Simulation summary

RuSiTe4 [#29], 2/2 superlattice by r2SCAN meta-GGA => mean interatomic distance between ruthenium and its 6 nearest neighbouring atoms 2.672 Å